Calculated properties

| formula | space group | functional | calculated VBM–CBM gap [eV] |
|---|---|---|---|
| monoclinic RbAsF4 | #15 | r²SCAN | 3.70 |